Simulation summary

Mg6Zn2Al in Immm by r2SCAN => zinc 3d occupation number per atom 10, occupied Zn 3d band centre relative to EF -7.77 eV, aluminum 3p occupation number per atom 3.6, occupied Al 3p band centre relative to EF -2.67 eV
CaY4Cu5 in P4/mmm by r2SCAN => dip position in the reflection spectrum 420 nm, reflectivity at the dip 31 %
ScCo2P2 in P-3m1 by r2SCAN => calculated electronic band gap 0.00 eV
PbGe4O9 in C2 by r2SCAN => 46 component of the elastic stiffness tensor in Voigt notation -15.9 GPa
Mg2Rh6N in Fm-3m by r2SCAN => 11 component of the elastic stiffness tensor in Voigt notation 303 GPa, 12 component of the elastic stiffness tensor in Voigt notation 164 GPa, 44 component of the elastic stiffness tensor in Voigt notation 116 GPa
(NH4)2ReCl6 in Fm-3m by HSE06 => calculated smallest direct gap 2.98 eV
Ba2LaPaAs4 in P2/m by r²SCAN+rVV10 => average partial charge on barium by Bader partitioning 1.32 e, average partial charge on lanthanum by Bader partitioning 1.67 e, average partial charge on protactinium by Bader partitioning 1.92 e, average partial charge on arsenic by Bader partitioning -1.56 e
Pb2Pm2O7 in Fd-3m by r2SCAN => electron density-of-states effective mass 0.32 m_e, 300 K effective density of conduction-band states NC 4.6e+18 per cm³, splitting between the lowest and second-lowest conduction bands 2.19 eV, hole effective mass 2.3 m_e, DOS effective mass m*_DOS (holes) 5.3 m_e, Nv at 300 K 3.1e+20 per cm³
ordered Sr0.5Ca0.5AuAs in P-3m1 by r2SCAN => volume 23.5 Å³/atom
AgHgNpCl6 in P312 by r²SCAN+rVV10 => formation energy from the elements -1.47 eV atom⁻¹
LaPdSn2 in P21/m by r2SCAN => average Bader volume of La 24.4 Å3, average Bader volume of Pd 22.9 Å3, average Bader volume of Sn 27.1 Å3
elpasolite Rb2KGaF6 in Fm-3m by r²SCAN shifted to the HSE06 gap => RI (long-wavelength limit) 1.43, ε∞ 2.04, n(589 nm) 1.43, Abbe value 110, direct absorption onset at α = 1 μm⁻¹ 8.85 eV, calculated excess of the optical onset over the energy gap 0.39 eV
Ba4PSe2Cl in P2/m by r²SCAN+SOC => r2SCAN gap with SOC 0.81 eV
LaZn2Al2 in I4/mmm by r2SCAN (remark: metallic, and in good metals electrons carry most of the heat) => electron thermal conductivity ke at 300 K (WF law) 53 W/mK, ratio of bulk to shear moduli (K/G) 1.48, P-wave velocity VP 5.31 km s⁻¹, speed of sound (transverse waves) 3.17 km s⁻¹, Debye sound velocity vD 3.50 km s⁻¹, Debye characteristic temperature 386 K, minimum lattice thermal conductivity 0.89 W/mK
Ti3Fe5P4 in Pm by r2SCAN => average Bader volume of Ti 9.3 Å3, average Bader volume of Fe 10.9 Å3, average Bader volume of P 15.9 Å3
SrCaCuSe3 in Cmcm by r²SCAN+rVV10 => volume 24.5 Å³/atom